DFT results

With transition-state theory on optB88-vdW//r²SCAN+rVV10, we obtain for the reaction Ru(tmm)(CO)3 → Ru(tmm)(CO)2* + CO* (Ru(tmm)(CO)3 = tricarbonyl(trimethylenemethane)ruthenium) at a full inhibitor layer of butylamine (bound by BuNH2 → C4H10N* + ½ H2; 6.1 per nm²) on Cu(111) (clean surface) (1.48 nm² cell, gas at 10 Pa) (remark: not checked against measurements; a surface atom is drawn up, over an unknown barrier; from a constrained structure, not a true saddle; the final products' energy is unknown; with estimated vibrations) a log10 of the net rate per site in s⁻¹, ignoring competing reactions (150 °C) of -51.6, a log10 of the net rate per site in s⁻¹, ignoring competing reactions (250 °C) of -42.0 and a log10 of the net rate per site in s⁻¹, ignoring competing reactions (350 °C) of -35.4. With rev-vdW-DF2//r²SCAN+rVV10, we obtain for the reaction Hf(NMe2)4 → C8H23HfN4* + H* (by C-H scission; Hf(NMe2)4 = tetrakis(dimethylamido)hafnium) at a full inhibitor layer of imidazole (bound by imidazole → C3H3N2* + ½ H2; 6.1 per nm²), less one molecule per cell, on bare W(110) (1.48 nm² cell) (remark: not checked against measurements; a product has no bond to the surface, and might desorb; the inhibitors move aside, over an unknown barrier) a reaction energy (from the separated reactants to the adsorbed products) of -0.12 eV. Calculations on the reaction [C3H4F3S]* + HfCl4 → Cl* + [C3H4F3S]HfCl3 at a full inhibitor layer of CF3C2H4SH (bound by CF3C2H4SH → C3H4SF3* + ½ H2; 5.7 per nm²), less one molecule per cell, on Ru(0001) (clean surface) (1.57 nm² cell, gas at 10 Pa) with transition-state theory on r²SCAN+rVV10 (remark: not checked against measurements; from a constrained structure, not a true saddle; the products lie above the transition state; the reference layer relaxed to a lower form; the top may be a constrained point on the way into the layer; with estimated vibrations) yield a Arrhenius activation energy of the reaction from the adsorbed state (250 °C) of 0.52 eV, a log10 of the prefactor of the reaction from the adsorbed state in s⁻¹ (250 °C) of 12.4, a log10 of the rate constant of the reaction from the adsorbed state in s⁻¹ (250 °C) of 7.3 and a log10 of the reaction probability per collision (250 °C) of -6.1. Calculations on bis(cyclopentadienyl)ruthenium adsorbed on (111)-oriented TiN terminated by a full monolayer of NH instead of the next plane of nitrogen (0.93 nm² cell) with r²SCAN+rVV10 yield a change in the cell's dipole moment on adsorption (positive if its positive end points outward) of 0.01 e Å, a change in work function on adsorption of -0.03 eV, a zero-point correction to the adsorption energy of 0.03 eV and a harmonic entropy of adsorption (250 °C, 1 bar) of -164 J/(mol K).